Calculated properties

r²SCAN-D4/SMD//B3LYP-D4 predicts that the aqueous SiH2(OH)-Ge(GeH3)3 + HF reaction (Si–Ge cleavage, SiGe cluster model) (associative attack at 1 molar etchant, with 3 more water molecules included explicitly) (remark: this method missed its lab check) has a Gibbs energy of the reactant complex relative to the separated reactants (25 °C) of 19.0 kJ/mol, a Gibbs energy of the first transition state relative to the separated reactants (Si-F forms and 2 H transfers, 25 °C) of 49.2 kJ/mol, a Gibbs energy of the first intermediate relative to the separated reactants (adduct, 25 °C) of 49.1 kJ/mol, a Gibbs energy of the second intermediate relative to the separated reactants (with the bond broken and a new group on the center, 25 °C) of 28.9 kJ/mol, a Gibbs energy of the third transition state relative to the separated reactants (H transfer, 25 °C) of 27.1 kJ/mol and a Gibbs energy of the product complex relative to the separated reactants (25 °C) of -62.0 kJ/mol.
ωB97M-V/C-PCM//B3LYP-D4 predicts that the aqueous cleavage of the Si-O bond of SiF3-OSi(OSiH3)3 (a cluster model of SiO2) by OH⁻ (3 further explicit waters, etchant at 1 mol/L, associative path) (remark: this method missed its lab check) has a Gibbs energy of the reactant complex relative to the separated reactants (25 °C) of 39.7 kJ/mol, a Gibbs energy of the first intermediate relative to the separated reactants (adduct, 25 °C) of -90.7 kJ/mol, a Gibbs energy of the second transition state relative to the separated reactants (Si-O forms, 25 °C) of -58.0 kJ/mol, a Gibbs energy of the second intermediate relative to the separated reactants (adduct, 25 °C) of -64.8 kJ/mol, a Gibbs energy of the third transition state relative to the separated reactants (Si-O breaks and 3 H transfers, 25 °C) of -15.3 kJ/mol and a Gibbs energy of the product complex relative to the separated reactants (25 °C) of -76.0 kJ/mol.
ωB97M-V/SMD//B3LYP-D4 predicts that the aqueous cleavage of the B-F bond of [B(OH)2F-F]⁻ by OH⁻ (3 further explicit waters, etchant at 1 mol/L, dissociative path) (remark: this method missed its lab check; continuum solvation is poor at so high a charge) has a Gibbs energy of the reactant complex relative to the separated reactants (25 °C) of 30.9 kJ/mol, a Gibbs energy of the first transition state relative to the separated reactants (B-F breaks, 25 °C) of 63.9 kJ/mol, a Gibbs energy of the intermediate relative to the separated reactants (with the bond broken and nothing in its place, 25 °C) of 34.7 kJ/mol, a Gibbs energy of the second transition state relative to the separated reactants (B-O forms and H transfer, 25 °C) of 77.0 kJ/mol and a Gibbs energy of the product complex relative to the separated reactants (25 °C) of -0.7 kJ/mol.
PBE0-D3(BJ)/SMD//B3LYP-D4 predicts that the aqueous oxidation of the Si-Si bond of Si(OH)-Si under the dimer of a nine-atom cage cut from Si(100) and capped with H (a cluster model of silicon) by H2O2 (with 3 extra water molecules treated explicitly, 1 mol L⁻¹ etchant, oxidation via a multistep mechanism) (remark: this method missed its lab check) has a Gibbs energy of the reactant complex relative to the separated reactants (25 °C) of 17.6 kJ/mol, a Gibbs energy of the first transition state relative to the separated reactants (Si-O forms and H transfer, 25 °C) of 73.1 kJ/mol, a Gibbs energy of the intermediate relative to the separated reactants (adduct, 25 °C) of 69.2 kJ/mol, a Gibbs energy of the second transition state relative to the separated reactants (Si-O forms, Si-Si breaks, O-O breaks and 3 H transfers, 25 °C) of 77.6 kJ/mol and a Gibbs energy of the product complex relative to the separated reactants (25 °C) of -468.4 kJ/mol.